Computed values

| compound | case | theory | remark | formation energy of the final state from the neutral site and gas-phase H2S [eV] |
|---|---|---|---|---|
| regular near-interface Si–Si bond in SiO2/Si0.75Ge0.25(001) (Si0.75Ge0.25 pseudomorphic to Si) | 1.6 Å into the Si0.75Ge0.25 from interface 1, total charge 0, reaction: Si-Si + H2S → Si-SH + H-Si | r2SCAN meta-GGA | one path at one site in one model; an end point may not be fully relaxed; the products have a lower arrangement; not checked against measurements | 1.82 |